Simulation summary

AsSbSeTe$_{2}$, sheet by PBEsol (remark: doubtful) → electron affinity χ 4.16 eV
ScSbSe$_{2}$Te, sheet, biaxial in-plane strain ε = +1% by TPSS (remark: doubtful) → electron affinity χ 4.22 eV
SnO, sheet, +1.5% in-plane uniaxial strain perpendicular to the shortest lattice vector by PBE → electron affinity χ 2.34 eV
SnGeS$_{2}$, sheet by PBE0@PBE → electron affinity χ 3.33 eV
GaInTe$_{2}$, sheet by LDA (remark: doubtful) → electron affinity χ 4.14 eV
InSbTe$_{3}$, sheet, uniaxially strained by +2% along a shortest lattice vector by PBE+D3 (remark: doubtful) → electron affinity χ 4.62 eV
In2GaTe3, sheet by HSE06@PBE → electron affinity χ 3.46 eV
SnHfS$_{4}$, sheet by rSCAN → electron affinity χ 6.35 eV
KBr, sheet by LDA → electron affinity χ 0.96 eV
Bi2Te3, sheet by r2SCAN → electron affinity χ 4.24 eV
ScSbSTe2, sheet by HSEsol (remark: doubtful) → electron affinity χ 4.35 eV
GeSe, sheet, +3% biaxial strain in its plane by HSE06@PBE → electron affinity χ 3.44 eV
Bi3SbTe6, sheet by SCAN → electron affinity χ 4.53 eV
Sb$_{2}$Te$_{3}$, sheet by r²SCAN+D3(BJ) → electron affinity χ 4.10 eV
Sn$_{2}$TiS$_{6}$, sheet, biaxial in-plane strain ε = +1.5% by PBEsol → electron affinity χ 5.90 eV
TaLuS$_{2}$Se$_{2}$, sheet by r2SCAN (remark: doubtful) → electron affinity χ 5.86 eV
ZrS2, sheet, -1% biaxial strain in its plane by PBE → electron affinity χ 5.32 eV
ZnHgI$_{4}$, sheet by LDA → electron affinity χ 4.61 eV
PbBi2Te4, sheet by r2SCAN → electron affinity χ 4.32 eV
InSbSeTe2, sheet, +0.5% biaxial strain in its plane by PBE (remark: doubtful) → electron affinity χ 4.81 eV
GeSSe, sheet by WC (remark: doubtful) → electron affinity χ 6.19 eV
GeInSbTe4, sheet, on the lattice of GeBiSbTe4 by PBE+rVV10L (remark: doubtful) → electron affinity χ 4.91 eV
MoSe2, sheet, on the lattice of MoS2 by HSE06@PBE → electron affinity χ 3.43 eV
CuCl$_{2}$, sheet, -3% in-plane uniaxial strain perpendicular to the shortest lattice vector by PBEsol+U (remark: doubtful: it relaxed to a cell whose proportions differ from the given one's by over 8%) → electron affinity χ 6.05 eV